{"formula": "MgCdSe2", "sg": "P-4m2", "case": "+1.5% biaxial strain in the (100) plane", "xc": "HISS", "calculated minimum direct band gap [eV]": 2.590}
{"formula": "rhombohedral ScZn3InO6", "sg": "R3m, No. 160", "xc": "PBEsol", "εs": 13}